Task: estimate the r2SCAN+rVV10 result for a loss peak (mostly the Ge-H stretch of GeH bonded to Ge and two Si) in the infrared difference spectrum (after less before, reacting groups only, field normal to the surface, 20 cm-1 line width) of the step Cl* + H* → HCl(g) (at the two atoms of one dimer (Ge-Cl and Ge-H)) on (001)-oriented silicon (2×1 surface, bare apart from the active site) (A_cell = 2.4 nm²) (remark: not checked against measurements; this method's intensities are noisy on Si and Ge, and weak ones by twofold or more; the product may have lower forms).
Answer: IR intensity loss per cell (equivalent single line of the same peak height) 14 km/mol

Q: What does r2SCAN+rVV10 give for a loss peak (mostly the antisymmetric Si-H stretch of SiH3 bonded to O) in the infrared difference spectrum (after less before, reacting groups only, field normal to the surface, 20 cm-1 line width) of the step O-H* + O-SiH3* → (O)2SiH2* + H2 (earlier: SiH3(NiPr2) binds at O-H and loses NiPr2 as HNiPr2) on a-SiO2 with 4.1 surface OH sites per nm² (A_cell = 1.5 nm²) (remark: not checked against measurements; one small patch, and a learned potential made the glass; the product may have lower forms)?
A: The IR intensity loss per cell (equivalent single line of the same peak height) is 39 km/mol.